Calculated properties

amorphous indium gallium zinc oxide with an atomic ratio of In:Ga:Zn = 1:2:1, O atom (bonded to 1 In and 2 Ga; 2.74 Å from the defect) at interstitial H (charge -1; as a hydroxyl; nearest metals Ga at 2.4 Å, Zn at 2.5 Å, Zn at 2.5 Å, In at 2.6 Å and Ga at 2.8 Å) by DFT (r2SCAN) (remark: such values missed their lab check; a learned potential made the glass; metals trap two of the electrons, and in HSE06 such forms are almost never as stable as charge +1) -> quadrupole coupling C_Q of ¹⁷O 4.59 MHz, field-gradient asymmetry η 0.83